Calculated properties

CuAlO2 (space group I-42d) (+2.4% biaxial strain in the (001) plane) was studied in DFT-PBE (remark: doubtful), where its electronic density of states near the Fermi level (within about 0.2 eV) equals 0.072 states/eV per atom.